Q: What does transition-state theory on r2SCAN+rVV10 (no better than guessing on published processes) give for the initial uptake of MoO2Cl2 after the inhibitor butanal (100 Pa; a full layer wherever it stays) on bare Mo(110) versus hydroxylated monoclinic ZrO2(-111), with 4.5 bridging OH per nm² (under 10 Pa of precursor) (remark: this method missed its lab check on sticking probabilities; first steps on ideal surfaces, not a film's selectivity; this approach missed its lab check on selectivity; uptake on Mo(110) is rough; uptake on ZrO2 is rough)?
A: The log10[uptake rate on Mo(110) / uptake rate on ZrO2] at 250 °C is -10.8, the log10[uptake rate on Mo(110) / uptake rate on ZrO2] at 400 °C is -9.4 and the log10[uptake rate on Mo(110) / uptake rate on ZrO2] at 550 °C is -8.5.